DFT results

Al5W [P6322], W-on-Al antisite defect (W_Al), site symmetry .2., mult. 6 by RPBE + dilute-defect thermodynamics with r2SCAN vibrations (remark: not checked against measurements) -> log₁₀ of the thermal-equilibrium defect concentration per lattice site at 400 °C at exact stoichiometry -13.1, log10 of the equilibrium defect concentration per lattice site at 400 °C with 0.2 at.% excess Al -19.9, log10 of the equilibrium defect concentration per lattice site at 400 °C with 0.2 at.% excess W -4.6
MgO [Fm-3m], Bi on Mg's site, charge +1, no free-carrier scattering, 1e20 defects/cm³ by r2SCAN + T-matrix and Boltzmann transport (remark: this method missed its lab check on dopants that give free carriers) -> average phonon-defect relaxation rate 1/τ at 2 THz, mass mismatch only 15 ns⁻¹, average phonon-defect relaxation rate 1/τ at 3 THz, mass mismatch only 700 ns⁻¹, average phonon-defect relaxation rate 1/τ at 4 THz, mass mismatch only 150 ns⁻¹, average phonon-defect relaxation rate 1/τ at 6 THz, mass mismatch only 44 ns⁻¹, average phonon-defect relaxation rate 1/τ at 8 THz, mass mismatch only 27 ns⁻¹, average phonon-defect relaxation rate 1/τ at 12 THz, mass mismatch only 22 ns⁻¹
aqueous conversion of [Sb(C5H7O2)(OH)2] (seesaw, singlet, ligand bound by 2 carbonyl O) to [Sb(C5H7O2)(OH)2(H2O)] (square pyramidal, singlet, ligand bound by 2 carbonyl O), balanced by liquid water; ligand, in any protonation state: acetylacetonate by ωB97M-V/SMD//B3LYP-D4 with 12 explicit outer waters and a learned potential's vibrations (remark: not checked against measurements; unsure by about 10 kJ/mol) -> ΔG° at 25 °C 0.0 kJ mol⁻¹
amorphous 1:3:2 indium-gallium-zinc oxide, O atom (bonded to 2 In and 2 Zn; 2.98 Å from the defect) at interstitial H (charge -1; as H on metal; nearest metals Zn at 1.7 Å, Zn at 2.1 Å, Ga at 2.5 Å, In at 3.2 Å and Zn at 3.4 Å) by LAK on r2SCAN geometries (remark: such values missed their lab check; a learned potential made the glass; usually not the lowest form at this charge) -> oxygen-17 quadrupolar coupling C_Q -2.29 MHz
HfO2 in the amorphous state, reaction Hf-O + CH3OH → Hf-OCH3 + H-O of one molecule with one Hf-O bond, one representative bond of length 2.17 Å between the attacked Hf (bound to 7 O) and the departing O (bound to 4 Hf, at 101°, 106° and 130° to the bond) by PBE0-D3(BJ) on r2SCAN+rVV10 geometries (remark: barely checked against measurements; a learned potential made the glass; other bonds change too; probably about 0.2 eV too low, to judge by coupled cluster on molecules; the search is unsure in glasses with a metal; the attacked bond doesn't fully break; a higher saddle may lie on the way) -> reaction barrier measured from the molecule's most stable state beside the bond 1.11 eV
SiHI2* dissociation to SiHI* + I* over the hexagonal MoSi2(10-11) surface with Si termination by harmonic transition-state theory on rev-vdW-DF2 (remark: this method missed its lab check on barriers; the surface itself rearranges; an adsorbate has partly split) -> log10(k_1/s⁻¹), forward step, T = 200 °C 10.9, log10(k_1/s⁻¹), forward step, T = 300 °C 11.2, log10(k_1/s⁻¹), forward step, T = 400 °C 11.4
Si dangling bond back-bonded to two Si and one O near the interface of the Al2O3/SiO2/Si(001) stack, top interface SiO2/Si(001), no. 1, 0.6 Å on the Si side by DFT-HSE06 (remark: one site in one model; this method failed its lab check) -> Fermi energy relative to the Si VBM at which charge states 0 and -1 are equally stable 1.13 eV, distance of the (0/-1) trap level below E_C of Si -0.01 eV, Fermi level above the amorphous SiO2 VBM at which charge states 0 and -1 have equal formation energy 4.94 eV, conduction band minimum of amorphous SiO2 minus the (0/-1) charge transition level 2.53 eV, Fermi level above the amorphous Al2O3 VBM at which charge states 0 and -1 have equal formation energy 4.55 eV, conduction band minimum of amorphous Al2O3 minus the (0/-1) charge transition level 0.89 eV
gaseous ZrMeF3, name: trifluoro(methyl)zirconium by binary-encounter-Bethe (BEB) theory on Hartree-Fock orbitals with an ωB97M-V threshold (remark: not checked against measurements; Hartree-Fock's electronic state may differ from DFT's) -> peak total electron-impact ionisation cross-section 8.96 Å², peak position of the electron-impact ionization cross section 101 eV